First-principles data

1. orthorhombic Sn4As3S (#65), iron-on-tin substitution (Fe_Sn) (next to 5 As and 1 S), site fraction 1/16: r2SCAN lattice constant a 8.076 angstrom, b 11.49 angstrom, cell parameter along the c axis 4.035 angstrom, average nearest-neighbor distance at the 6-coordinate dopant site 2.632 angstrom, volume change per atom -1.856 %
2. orthorhombic Sr2MgSb2 (100) surface (#36), 4.7 Å thick: HISS ionization potential (IP) 4.08 eV